{"formula": "Cl/Si(100)-(2×1) (two Cl per dimer, one on each atom)", "case": "one impact of a neutral 15 eV Ar atom, incident along the normal, aimed at a point 0.1 Å from the highest Si atom, on a line that passes 0.75 Å from Cl 1.9 Å above the top and 0.10 Å from Si at the top, slab at 0 K, depths below the host's highest atom, negative above it", "xc": "r2SCAN molecular dynamics", "remark": "one trajectory, not a mean", "kinetic energy of the projectile (at 58 fs) [eV]": 1.66, "kinetic energy of the projectile (at 99.9 fs) [eV]": 0.18, "kinetic energy of the projectile (at 183.9 fs) [eV]": 0.14, "kinetic energy of the projectile (at 267.9 fs) [eV]": 0.15, "kinetic energy of the projectile (at 351.9 fs) [eV]": 0.16, "kinetic energy of the projectile (at 435.9 fs) [eV]": 0.15}